Calculated properties

BEEF-vdW run on Ba3Au2Zn2As4 (space group P-3m1, No. 164), uniaxial [1-100] strain of +1.5% finished: wavenumber of the lowest-lying optical phonon at the Brillouin zone centre (negative if imaginary) = 32.42 cm⁻¹
r2SCAN run on ordered Hf0.75Zr0.25 (space group Cmmm, No. 65) finished: theoretical density = 11.48 g/cm^3, mean nearest-neighbour distance = 3.170 Å, lattice parameter along the a axis = 6.341 Å, lattice constant b = 9.017 Å, c-axis length = 3.171 Å, mean distance between the hafnium site and the 12 closest atoms = 3.177 Å
LDA+SOC run on Ga2AlAsS3 (space group Cm) finished: m_e* = 0.15 m0
PBEsol run on ZnMoN2 (space group P6_3mc, No. 186), +2% biaxial strain parallel to (10-10) (remark: without LO-TO splitting) finished: highest-frequency Γ mode without LO–TO splitting = 798 cm⁻¹
r2SCAN run on Lu3Zr (space group Pm-3m, No. 221) (remark: doubtful) finished: intrinsic resistivity at 300 K = 110.8 μΩ-cm
WC run on ordered LiCl0.75Br0.25 (space group Pm-3m, No. 221), -1.2% biaxial strain parallel to (001) (remark: without LO-TO splitting) finished: highest-frequency Γ mode without LO–TO splitting = 342 cm⁻¹
BLYP run on Al5P3BiSb (space group R3m, No. 160) finished: enthalpy of formation = -0.53 eV per atom
OFR2 run on SrTiSb (space group I4/mmm), -0.5% biaxial strain in the (110) plane finished: DOS near E_F (about ±0.2 eV) = 1.030 states/eV per atom, energy relative to the unstrained structure = 0.718 meV/atom, average in-plane normal stress (+ tensile, − compressive) = -0.574 GPa